formula & space group & system & theory & remark & orbital magnetoresistance with the field perpendicular to the current (three-axis average, field × mean free path = 100 T nm) [%] & orbital magnetoresistance with the field perpendicular to the current (three-axis average, field × mean free path = 1000 T nm) [%] & orbital Δρ_∥/ρ_0 averaged over three axes at Bℓ = 100 T·nm [%] & orbital Δρ_∥/ρ_0 averaged over three axes at Bℓ = 1000 T·nm [%] \\
\hline
HfPtAl & No. 190 & DFT-r2SCAN optimised crystal structure & LAK + Boltzmann transport with a constant mean free path & not checked against measurements & 1.7 & 49 & 0.67 & 13 \\
SrMgIn3 & I-4m2 & r2SCAN structure & PBEsol + Boltzmann transport with a constant mean free path & not checked against measurements & 1.1 & 38 & 0.27 & 8.6 \\
CaRhIn4 & No. 51 & r²SCAN geometry, b < c < a setting & LAK + Boltzmann transport with a constant mean free path & not checked against measurements & 1.3 & 38 & 0.52 & 9.3 \\
Sc5Pt9Si7 & P-6 & r2SCAN structure & r2SCAN + Boltzmann transport with a constant mean free path & not checked against measurements & 1.2 & 52 & 0.62 & 24 \\
PtPb4 & No. 125 & DFT-r2SCAN optimised crystal structure & PBEsol + Boltzmann transport with a constant mean free path & not checked against measurements & 5.6 & 100 & 3.0 & 35 \\
Ni2Ta9S6 & No. 189 & DFT-r2SCAN optimised crystal structure & HSE06 + Boltzmann transport with a constant mean free path & not checked against measurements & 3.0 & 73 & 0.94 & 13 \\
LaNi2In & No. 51 & crystal structure from r2SCAN, cell edges b, a, c in order of increasing length & LAK + Boltzmann transport with a constant mean free path & not checked against measurements & 2.3 & 54 & 1.0 & 19 \\
CaPdAl & No. 57 & structure optimized with r2SCAN, axes chosen so that b > a > c & r2SCAN + Boltzmann transport with a constant mean free path & not checked against measurements & 1.9 & 53 & 0.63 & 12 \\